First-principles data

Crystal & System & Method & Remark & Lowest segregation energy, referenced to a substitutional site in bulk CoSi$_2$ (negative values favour segregation) [eV] \\
\hline
B substituting for Si at the coincidence CoSi$_2$–w-AlN interface (Si-terminated CoSi$_2$(111), N-terminated AlN(000$\bar{1}$)) & solute coverage 1 atom per 1.10 nm², 9:13 coincidence cell, 13.9° rotation, AlN strained 0.7% and 0.7% & RPBE & not checked against measurements; an idealized interface, with no sites tried inside the AlN; the solute relaxes over 1 Å off that site & -1.52 \\